Computed values

compound	method	remark	result
LiTl(110) on top of Hf2N2S(01-11)	r²SCAN+rVV10 with HSE06 band edges	this method failed a lab check: a barrier's change between two metals on one substrate	electron injection barrier 0.37 eV; hole injection barrier 1.38 eV
LaPb3(100) on top of Sb2S3(100)	r²SCAN+rVV10 with HSE06 band edges	this method failed a lab check: a barrier's change between two metals on one substrate	electron injection barrier 0.42 eV; hole injection barrier 1.36 eV
HfZn2 on H-terminated diamond(001)	r²SCAN with HSE06 band edges	this method failed its lab check	electron injection barrier 4.89 eV; hole injection barrier 0.41 eV
Pt(001) coating on Al2O3(01−12) (corundum type)	r²SCAN+rVV10 with HSE06 band edges	-	electron injection barrier 4.65 eV
Sc on AlGaN2(10-10)	r²SCAN with HSE06 band edges	this method failed its lab check	electron injection barrier 1.39 eV; hole injection barrier 2.80 eV
SiGe(001)–Mg3La interface	r²SCAN with HSE06 band edges	this method failed its lab check	electron injection barrier 0.51 eV; hole injection barrier 0.53 eV
AlGaN2(0001)–NbAl3 interface	r²SCAN with HSE06 band edges	this method failed its lab check	electron injection barrier 1.50 eV; hole injection barrier 2.68 eV
α-Ga2O3(0001)–ErGa2 interface	r²SCAN with HSE06 band edges	this method failed its lab check; 4f levels left out	electron injection barrier 0.01 eV; hole injection barrier 4.61 eV
Nb3In on O-terminated diamond(110)	r²SCAN with HSE06 band edges	this method failed its lab check	electron injection barrier 3.61 eV; hole injection barrier 1.68 eV
RhTe2/monolayer WSe2 contact	r²SCAN+rVV10 with HSE06 band edges	this method failed a lab check: a barrier's change between two contacts, against spectra	electron injection barrier 1.261 eV; hole injection barrier 0.489 eV
c-BN(001)–WC interface	r²SCAN with HSE06 band edges	this method failed its lab check	electron injection barrier 1.90 eV; hole injection barrier 3.88 eV
TiC(100) on top of monoclinic HfZrO4(001) [ferroelectric hafnia (100)]	r²SCAN+rVV10 with HSE06 band edges	this method failed a lab check: a barrier's change between two metals on one substrate	electron injection barrier 2.59 eV; hole injection barrier 3.13 eV
Pd(110)/monolayer SnS2 contact	r²SCAN+rVV10 with HSE06 band edges	this method failed a lab check: a barrier's change between two contacts, against spectra	electron injection barrier 0.39 eV; hole injection barrier 2.073 eV
Ge(111)–Ni3Sn4 interface	r²SCAN with HSE06 band edges	this method failed its lab check	electron injection barrier 0.71 eV; hole injection barrier -0.06 eV
BeTe(110)–ScAl3 interface	r²SCAN with HSE06 band edges	this method failed its lab check	electron injection barrier 2.17 eV; hole injection barrier 0.23 eV
Cu(001) coating on matlockite-structured BiOCl(001)	r²SCAN+rVV10 with HSE06 band edges	-	electron injection barrier -0.12 eV